Calculated properties

formula; symmetry; case; method; remark; result
CdGeI₆; P312; 2D slab, 2-layer; PBE+D3(BJ); -; "mean NN distance 2.807 Å; height difference Δz between the highest and lowest atoms 10.18 Å; average interlayer spacing 6.854 Å"
Cs₂KRbS₆ (cesium potassium rubidium sulfide); Cm; (010) face, d_slab = 15.3 Å; vdW-DF-cx; doubtful: it includes the strain energy of another functional's geometry; surface energy per unit area 0.40 J/m^2
vacancy-ordered double perovskite Rb2TeCl6; Fm-3m; (111) surface, 12.2 Å film; r2SCAN; -; ionization potential (IP) 6.28 eV
BiSbTe₃; R3m; 2D slab, 2-layer; PBE+D3(BJ); doubtful; ionization potential (IP) 4.76 eV